O-precovered Mo(110) (θ = 0.5 ML, threefold hollows, 2×1 structure), reaction RuCp2 → Ru(C5H5)* + C5H5* (RuCp2 = bis(cyclopentadienyl)ruthenium), 1.12 nm² cell by RPBE//r²SCAN+rVV10 (remark: not checked against measurements) → adsorbed-product state energy with respect to the isolated reactants 1.28 eV
a-SiO$_{2}$ with an OH site density of 4.1 sites/nm², reaction O-[C3H9Si]* + NiCp2 → O-Ni(C5H5)* + [C3H9Si]C5H5 (NiCp2 = bis(cyclopentadienyl)nickel) at a full inhibitor layer of (dimethylamino)trimethylsilane (bound by SiMe3(NMe2) + H* → SiC3H9* + C2H7N; 2.8 per nm²), less one molecule per cell,, 1.45 nm² cell by optB88-vdW//r²SCAN+rVV10 (remark: not checked against measurements; a higher saddle may lie on the way; an unconfirmed saddle; one patch of a glass that a learned potential made; the slab has a lower form) → ΔE$_{TS}$ (vs. separated reactants) 2.51 eV, activation barrier relative to the adsorbed state 3.41 eV
clean Cu(110) surface, reaction Ru(tmm)(CO)3 → Ru(CO)3* + tmm* (Ru(tmm)(CO)3 = tricarbonyl(trimethylenemethane)ruthenium), 1.08 nm² cell, gas at 10 Pa by transition-state theory on optB88-vdW//r²SCAN+rVV10 (remark: r2SCAN+rVV10 missed its lab check on sticking probabilities; a higher saddle may lie on the way; crowded by its periodic images) → log10(k$_{rev}$/s⁻¹) at 250 °C 7.0
H/Si(100)-(2×1) at one H per dimer atom, reaction Si-H* + Hf(OiPr)4 → Si-OiPr* + HfH(OiPr)3 (Hf(OiPr)4 = tetraisopropoxohafnium), 2.36 nm² cell, gas at 10 Pa by transition-state theory on ωB97M-V//r²SCAN+rVV10 (remark: r2SCAN+rVV10 missed its lab check on sticking probabilities) → base-10 logarithm of the per-site net rate in s⁻¹ at 150 °C, assuming no competing reactions -5.4, base-10 logarithm of the per-site net rate in s⁻¹ at 250 °C, assuming no competing reactions -5.1, base-10 logarithm of the per-site net rate in s⁻¹ at 350 °C, assuming no competing reactions -4.9, base-10 logarithm of the per-site net rate in s⁻¹ at 450 °C, assuming no competing reactions -4.7
TiN (100), bare, tricarbonyl(cycloheptatriene)molybdenum adsorbed on a full inhibitor layer of pyridine (bound by pyridine → C5H4N* + ½ H2; 4.5 per nm²), 1.78 nm² cell, gas at 10 Pa by transition-state theory on r²SCAN+rVV10 (remark: not checked against measurements; its electronic state is in doubt; with estimated vibrations) → log10(θ) at adsorption-desorption equilibrium for the intact molecule, 250 °C, reactions ignored -9.0
adsorbate-free amorphous Al$_{2}$O$_{3}$, reaction Mo(PhEt)2 → Mo(PhEt)* + PhEt (Mo(PhEt)2 = bis(ethylbenzene)molybdenum), 1.11 nm² cell, gas at 10 Pa by transition-state theory on optB88-vdW//r²SCAN+rVV10 (remark: r2SCAN+rVV10 missed its lab check on sticking probabilities; a lower path may exist; crowded by its periodic images; from a constrained structure, not a true saddle; includes a rearrangement of the surface; one patch of a glass that a learned potential made; with estimated vibrations) → base-10 logarithm of the per-site net rate in s⁻¹ at 150 °C, assuming no competing reactions -4.5, base-10 logarithm of the per-site net rate in s⁻¹ at 250 °C, assuming no competing reactions -1.5, base-10 logarithm of the per-site net rate in s⁻¹ at 350 °C, assuming no competing reactions 0.2, base-10 logarithm of the per-site net rate in s⁻¹ at 450 °C, assuming no competing reactions -0.1
clean Co(0001) surface, reaction C6H17N2Si* → CH2* + C5H15N2Si* at a full inhibitor layer of bis(dimethylamino)dimethylsilane (bound by SiMe2(NMe2)2 → SiC6H17N2* + ½ H2; 0.7 per nm²), 1.47 nm² cell by transition-state theory on rev-vdW-DF2//r²SCAN+rVV10 (remark: r2SCAN+rVV10 missed its lab check on layers' densities and losses; the products may lie far above their lowest places; with estimated vibrations) → log10(k$_{rev}$/s⁻¹) at 250 °C 10.6
a-MoO$_{3}$ with 4.1 OH/nm² (Mo native oxide model), reaction O-H* + Ru(tmm)(CO)3 → O-Ru(CO)3(tmm·H)* (Ru(tmm)(CO)3 = tricarbonyl(trimethylenemethane)ruthenium) at a full inhibitor layer of butanethiol (bound by BuSH + OH* → C4H9S* + H2O; 4.1 per nm²), less one molecule per cell,, 1.46 nm² cell, gas at 10 Pa by transition-state theory on HSE06-D3(BJ)//r²SCAN+rVV10 (remark: not checked against measurements; from a constrained structure, not a true saddle; one patch of a glass that a learned potential made; the product can fall back, so it assumes a further step that takes 1 s; with estimated vibrations) → base-10 logarithm of the per-site net rate in s⁻¹ at 150 °C, assuming no competing reactions -16.8, base-10 logarithm of the per-site net rate in s⁻¹ at 250 °C, assuming no competing reactions -13.7, base-10 logarithm of the per-site net rate in s⁻¹ at 350 °C, assuming no competing reactions -12.8
clean Ru(0001) surface, bis(ethylcyclopentadienyl)ruthenium adsorbed on a full inhibitor layer of acetone (bound by acetone → C3H5O* + ½ H2; 4.4 per nm²), 1.57 nm² cell by transition-state theory on rev-vdW-DF2//r²SCAN+rVV10 (remark: not checked against measurements; with estimated vibrations) → Arrhenius activation energy for molecular desorption (250 °C) 0.58 eV, lg(k$_{des}$/s⁻¹), molecular desorption, T = 150 °C 11.3, lg(k$_{des}$/s⁻¹), molecular desorption, T = 250 °C 12.7
bare c-TaN(100) (distorted), reaction Mo(cht)(CO)3 → MoC10H8O3* (in which its C bonds to the surface's N; Mo(cht)(CO)3 = tricarbonyl(cycloheptatriene)molybdenum), 1.54 nm² cell, gas at 10 Pa by transition-state theory on rev-vdW-DF2//r²SCAN+rVV10 (remark: this method missed its lab check on sticking probabilities; a structure isn't fully relaxed; its electronic state is in doubt; the adsorbed molecule has a nearly broken bond; the ideal slab's distortion is peculiar to this cell; the product can fall back, so it assumes a further step that takes 1 s; with estimated vibrations) → base-10 logarithm of the per-site net rate in s⁻¹ at 150 °C, assuming no competing reactions -5.1, base-10 logarithm of the per-site net rate in s⁻¹ at 250 °C, assuming no competing reactions -2.1, base-10 logarithm of the per-site net rate in s⁻¹ at 350 °C, assuming no competing reactions -1.6, base-10 logarithm of the per-site net rate in s⁻¹ at 450 °C, assuming no competing reactions -1.4
a-HfO$_{2}$ with an OH site density of 6.7 sites/nm², reaction O-H* + Hf(NMe2)4 → O-Hf(NMe2)3* + HNMe2 (Hf(NMe2)4 = tetrakis(dimethylamido)hafnium) at a full inhibitor layer of 1-hexyne (bound by BuCCH + OH* → C6H9* + H2O; 5.0 per nm²), 1.19 nm² cell, gas at 10 Pa by transition-state theory on optB88-vdW//r²SCAN+rVV10 (remark: not checked against measurements; from a constrained structure, not a true saddle; one patch of a glass that a learned potential made; the final products' energy is unknown; with estimated vibrations) → base-10 logarithm of the per-site net rate in s⁻¹ at 150 °C, assuming no competing reactions -61.6, base-10 logarithm of the per-site net rate in s⁻¹ at 250 °C, assuming no competing reactions -50.9, base-10 logarithm of the per-site net rate in s⁻¹ at 350 °C, assuming no competing reactions -43.6
amorphous Si$_{2}$N$_{2}$O with surface coverages of 1.7 nm⁻² for NH$_{2}$, 3.4 nm⁻² for OH and 3.4 nm⁻² for NH, reaction O-[C3H9Si]* + Ru(EtCp)2 → O-Ru(EtCp)* + [C3H9Si]EtCp (Ru(EtCp)2 = bis(ethylcyclopentadienyl)ruthenium) at a full inhibitor layer of (dimethylamino)trimethylsilane (bound by SiMe3(NMe2) + H* → SiC3H9* + C2H7N; 2.5 per nm²), less one molecule per cell,, 1.18 nm² cell by HSE06-D3(BJ)//r²SCAN+rVV10 (remark: not checked against measurements; a higher saddle may lie on the way; from a constrained structure, not a true saddle; its edge-sharing tetrahedra may be unusually reactive; one patch of a glass that a learned potential made; the slab has a lower form) → ΔE$_{TS}$ (vs. separated reactants) 3.60 eV, activation barrier relative to the adsorbed state 4.42 eV
O-precovered W(110) (θ = 0.5 ML, threefold hollows, 2×1 structure), reaction Ru(tmm)(CO)3 → Ru(tmm)(CO)2* + CO* (Ru(tmm)(CO)3 = tricarbonyl(trimethylenemethane)ruthenium) at a full inhibitor layer of (dimethylamino)trimethylsilane (bound by SiMe3(NMe2) → SiC3H9* + C2H6N*; 1.2 per nm²), less one molecule per cell,, 1.70 nm² cell, gas at 10 Pa by transition-state theory on r²SCAN+rVV10 (remark: not checked against measurements; from a constrained structure, not a true saddle; other bonds change too; the product can fall back, so it assumes a further step that takes 1 s; the top may be a constrained point on the way into the layer; with estimated vibrations) → base-10 logarithm of the per-site net rate in s⁻¹ at 150 °C, assuming no competing reactions -6.2, base-10 logarithm of the per-site net rate in s⁻¹ at 250 °C, assuming no competing reactions -8.0, base-10 logarithm of the per-site net rate in s⁻¹ at 350 °C, assuming no competing reactions -9.1
hexagonal-phase La$_{2}$O$_{3}$(0001) hydroxylated to 10.0 OH groups/nm², reaction O-H* + Hf(NMe2)4 → O-Hf(NMe2)3* + HNMe2 (Hf(NMe2)4 = tetrakis(dimethylamido)hafnium) at a full inhibitor layer of aniline (bound by aniline + OH* → C6H6N* + H2O; 3.3 per nm²), 1.20 nm² cell, gas at 10 Pa by transition-state theory on rev-vdW-DF2//r²SCAN+rVV10 (remark: not checked against measurements; a higher saddle may lie on the way; an unconfirmed saddle; the slab has a lower form; the surface has many forms, and lower ones may exist; with estimated vibrations) → lg(k/s⁻¹) for the reaction starting from the adsorbed state, 250 °C -13.1
Ge(100)-(2×1), with one H on each dimer atom, reaction MoF6 → MoF5* + F*, 1.28 nm² cell by rev-vdW-DF2//r²SCAN+rVV10 (remark: not checked against measurements) → adsorbed-product state energy with respect to the isolated reactants 1.07 eV
hydroxylated (0001) surface of wurtzite ZnO with 5.6 bridging OH groups per nm², reaction HfCp(NMe2)3 → Hf(C5H5)(NMe2)2* + NMe2* (HfCp(NMe2)3 = (cyclopentadienyl)tris(dimethylamido)hafnium), 1.08 nm² cell by r²SCAN+rVV10 (remark: not checked against measurements; the polar slab has an unscreened field) → reaction energy from the separated reactants to the adsorbed products, with the surface annealed -2.38 eV
clean (001) surface of C54-TiSi$_{2}$, reaction C4H10O3P* + H2 → BuPO3H2 + H* at a full inhibitor layer of butylphosphonic acid (bound by BuPO3H2 → PC4H10O3* + H*; 3.8 per nm²), 1.57 nm² cell, gas at 10 Pa by transition-state theory on rev-vdW-DF2//r²SCAN+rVV10 (remark: r2SCAN+rVV10 missed its lab check on layers' densities and losses; a higher saddle may lie on the way; may be too slow, as its settled product isn't used; the slab has a lower form) → Arrhenius E$_{a}$ of the reaction from the adsorbed state at 250 °C 0.75 eV, lg(k/s⁻¹) for the reaction starting from the adsorbed state, 250 °C 4.7, log10(k$_{rev}$/s⁻¹) at 250 °C 12.1, log10 of the reaction probability at 250 °C -28.9
amorphous Si$_{3}$N$_{4}$ with 4.3 NH$_{2}$ and 4.3 NH per 100 Å² of surface, reaction N-H* + Y(MeCp)3 → N-Y(MeCp)2* + MeCpH (Y(MeCp)3 = tris(methylcyclopentadienyl)yttrium), 1.16 nm² cell by r²SCAN+rVV10 (remark: not checked against measurements; its edge-sharing tetrahedra may be unusually reactive; one patch of a glass that a learned potential made; the reference surface relaxed to a lower form; the slab has a lower form) → adsorbed-product state energy with respect to the isolated reactants -0.77 eV, net reaction energy with reactants and products at infinite separation 0.09 eV, ΔE$_{r}$ for non-interacting reactants going to non-interacting products, with the surface annealed -0.02 eV, desorption energy E$_{des}$ of the gas-phase product 0.86 eV
bare Pt(111), H2O adsorbed on a full inhibitor layer of ethanol (bound by EtOH → C2H5O* + ½ H2; 4.2 per nm²), 1.67 nm² cell by transition-state theory on optB88-vdW//r²SCAN+rVV10 (remark: r2SCAN+rVV10 missed its lab check on layers' densities and losses) → Arrhenius activation energy for molecular desorption (250 °C) 0.58 eV, lg(k$_{des}$/s⁻¹), molecular desorption, T = 150 °C 9.3, lg(k$_{des}$/s⁻¹), molecular desorption, T = 250 °C 10.6, lg(k$_{des}$/s⁻¹), molecular desorption, T = 350 °C 11.5, lg(k$_{des}$/s⁻¹), molecular desorption, T = 450 °C 12.1
hydroxylated monoclinic ZrO2(-111), with 4.5 bridging OH per nm², carrying the product of O-H* + Mo(NMe2)4 → O-Mo(NMe2)3* + HNMe2, reaction Mo(NMe2)3* + H2 → MoH(NMe2)2* + HNMe2 (with further changes of bonds), 1.33 nm² cell by r²SCAN+rVV10 (remark: the precursor's own reaction is doubtful) → ZPE correction to the transition-state energy, relative to the separated reactants 0.16 eV
W-terminated WC(0001), bare, tetrakis(ethylmethylamido)hafnium adsorbed, 0.88 nm² cell by RPBE//r²SCAN+rVV10 (remark: not checked against measurements; a lower, reacted state exists; crowded by its periodic images) → adsorption energy of the intact molecule, negative when bound 0.35 eV
NiSi(010) without adsorbates, in the Pnma convention that takes b as the shortest axis, MoO2Cl2 adsorbed on a full inhibitor layer of aniline (bound by aniline → C6H6N* + H*; 2.7 per nm²), 1.13 nm² cell by transition-state theory on optB88-vdW//r²SCAN+rVV10 (remark: not checked against measurements; the slab has a lower form; with estimated vibrations) → Arrhenius activation energy for molecular desorption (400 °C) 2.63 eV, lg(k$_{des}$/s⁻¹), molecular desorption, T = 250 °C -7.2, lg(k$_{des}$/s⁻¹), molecular desorption, T = 400 °C -1.5, lg(k$_{des}$/s⁻¹), molecular desorption, T = 550 °C 2.1
disordered RuO$_{2}$ layer on Ru(0001) with 3.8 OH per nm² (a model of ruthenium's native oxide) versus amorphous SiO$_{2}$ with 4.1 OH per nm², initial uptake of dichlorobis(cyclopentadienyl)hafnium with no inhibitor, precursor at 10 Pa by transition-state theory on r²SCAN+rVV10 (no better than guessing on published processes) (remark: this method missed its lab check on sticking probabilities; first steps on ideal surfaces, not a film's selectivity; one patch of a glass that a learned potential made; the limits are for a further step that takes 1 s or no time; the reference surface relaxed to a lower form; the slab has a lower form; this approach missed its lab check on selectivity; uptake on SiO2 may be too low) → lower limit of log10 of the uptake rate on oxidised Ru over that on SiO$_{2}$ at 150 °C 0.0, upper limit of log10 of the uptake rate on oxidised Ru over that on SiO$_{2}$ at 150 °C 2.0
disordered RuO2 layer on Ru(0001), with 3.8 OH per nm² (a model of ruthenium's native oxide), reaction O-H* + Ru(EtCp)2 → O-Ru(EtCp)* + EtCpH (Ru(EtCp)2 = bis(ethylcyclopentadienyl)ruthenium) at a full inhibitor layer of pyridine (bound by pyridine → pyridine*; 1.9 per nm²), less one molecule per cell,, 1.57 nm² cell, gas at 10 Pa by transition-state theory on rev-vdW-DF2//r²SCAN+rVV10 (remark: not checked against measurements; its electronic state is in doubt; one patch of a glass that a learned potential made; with estimated vibrations) → lg(k/s⁻¹) for the reaction starting from the adsorbed state, 250 °C -4.6